Computed values

Q: What does r²SCAN on r²SCAN+rVV10 geometries give for a C atom (in C2H7O3Si; bonded to 3 H and O; one of 2 alike) of the adsorbed product of the step O-Si(OMe)3* + H2O → O-Si(OH)(OMe)2* + MeOH (earlier: Si(OMe)4 binds at O-H and loses OMe as MeOH) on a-SiO₂ (4.1 OH/nm²) (at a coverage of 0.69/nm²) (remark: one small patch, and a learned potential made the glass; the surface is metastable, as it has a lower form; the product may have lower forms)?
A: The Bader charge on C in the ground state is 0.51 e, the net Bader charge of the core-ionized carbon atom, core-hole charge included is -0.54 e, the adsorbate Bader electron gain in the core-hole state (overstates charge transfer) is 0.06 and the highest minus lowest initial-state C 1s core-level shift (CLS) among like atoms is 0.29 eV.

Q: What does DFT (r2SCAN) give for S on C's site next to Ti on Si's site in 4H-SiC (P63mc) (4H polytype, charge +2, on the C site with 4 Si at 1.89 Å and the Si site with 4 C at 1.88 to 1.89 Å, atom: C with 3 Si at 1.85 to 1.89 Å and 1 Ti at 1.97 Å, 2.0 Å from the defect)?
A: The ground-state Bader charge of C is -2.46 e and the shift in the QTAIM atomic charge of C from its value in the defect-free crystal is 0.27 e.

Task: estimate the r²SCAN on r²SCAN+rVV10 geometries result for a C atom (bonded to 3 H and Si; one of 3 alike) of intact adsorbed SiHMe3 on non-crystalline HfO₂ carrying 6.7 fluorine atoms per nm² of surface (at a coverage of 0.84/nm²) (remark: one small patch, and a learned potential made the glass; the surface is metastable, as it has a lower form).
Answer: Bader charge on C in the ground state -0.75 e, net Bader charge of the core-ionized carbon atom, core-hole charge included -1.42 e, adsorbate Bader electron gain in the core-hole state (overstates charge transfer) 0.08 and highest minus lowest initial-state C 1s core-level shift (CLS) among like atoms 0.11 eV